DFT results

rev-vdW-DF2 run on 1T-SnSe2 (P-3m1) finished: E_f = -0.3 eV per atom [experiment: formation enthalpy = -121.34 kJ/mol]
optB88-vdW run on MnCo3 (P6_3/mmc) (remark: doubtful: it includes the strain energy of another functional's geometry) finished: E_f = 0.1 eV per atom
SevenNet-l3i5 (machine-learned potential) run on CsRbAg6Se4 (Cm) finished: E_f = -0.4 eV per atom
MS-PBEl run on Pd3NiAu2 (P4/mmm), ferromagnetic order (remark: doubtful: it includes the strain energy of another functional's geometry) finished: E_f = -0.1 eV per atom